Computed values

Within r2SCAN+U, a (1 0 0) slab of VAgP₂O₇ in P2₁/c (outermost layer O, subsurface O and P, from the bulk band edges) is found to have an EA of 4.74 eV.
Within DFT (r2SCAN), the (101) surface of BeGeAs2 in I-42d (ending in half a plane of As over Be, from the bulk band edges) is found to have an EA of 3.80 eV.
Within hybrid DFT (HSE06), the (010) surface of AgGaTeS in Cc (ending in GaS over Te, from the bulk band edges) is found to have an EA of 4.20 eV.
A (0 0 1) slab of Sb₃AsTe₆ in P2₁/m (outermost layer Te, subsurface Sb, Te and Te, from the bulk band edges) was studied in r2SCAN+rVV10, where its EA equals 4.35 eV.
Within DFT (r2SCAN), the (010) surface of Ca4Hf4O11 in Pm (ending in half a plane of Ca2O over 2 O, from the bulk band edges) is found to have an EA of 2.25 eV.
Within r2SCAN+rVV10, a (0 0 1) slab of Y₂CaSe₂S₂ in P2/m (outermost layer a half-occupied layer of Ca, subsurface Se, from the bulk band edges) is found to have an EA of 1.87 eV.
A (1 1 2) slab of Mg₅SeS₄ in I4/mmm (outermost layer a half-occupied layer of MgSe, subsurface MgS, from the bulk band edges) was studied in hybrid DFT (HSE06), where its EA equals 2.36 eV.
A (1 1 0) slab of TaY₂LaO₇ in Cmcm (outermost layer a half-occupied layer of O, subsurface 3 O, from the bulk band edges) was studied in hybrid DFT (HSE06), where its EA equals 2.60 eV.
Within DFT (r2SCAN), a (0 0 1) slab of Zn₄CdSe₅ in I-4m2 (outermost layer a half-occupied layer of Cd, subsurface Se, from the bulk band edges) is found to have an EA of 3.67 eV.
Within hybrid DFT (HSE06), the (10-10) surface of Cd5TeSe4 in P3m1 (ending in Cd5Se5 over Cd5Te2Se3, from the bulk band edges) is found to have an EA of 4.72 eV.
A (0 1 0) slab of E-type gadolinium disilicate in Pnma (outermost layer Gd, subsurface 2 O, from the bulk band edges) was studied in DFT (r2SCAN), where its EA equals -0.61 eV.
A (0001) slab of LaSeF (lanthanum fluoroselenide) in P6₃/mmc (outermost layer a half-occupied layer of LaF, subsurface Se, from the bulk band edges) was studied in DFT (r2SCAN), where its EA equals 2.19 eV.
A (1 0 0) slab of β-vanadium oxysulfate (outermost layer O (out of O₃S), subsurface O, V, O₂S (out of O₃S), O, O and O₃S, from the bulk band edges) was studied in r2SCAN+U, where its EA equals 7.17 eV.
Within DFT (r2SCAN), a (1 3 0) slab of CuErSrS₃ in Cmcm (outermost layer Cu, subsurface SrS, from the bulk band edges) (remark: 4f levels left out) is found to have an EA of 2.62 eV.
A (1 0 0) slab of In₂Sr₂O₅ in C2/m (outermost layer O, subsurface SrO, from the bulk band edges) was studied in DFT (r2SCAN), where its EA equals 2.08 eV.
Within DFT (r2SCAN), a (1 0 -1) slab of Na₃SbO₄ (trisodium antimonate) in P2/c (outermost layer O, subsurface O and Na₃Sb, from the bulk band edges) is found to have an EA of 2.42 eV.